At the r2SCAN+rVV10 level, amorphous Si0.159C0.768N0.073:H (18 at.% H, 2.643 g/cm3) (remark: a learned potential made the glass; the glass is under strong stress) shows a pressure of 10.2 GPa.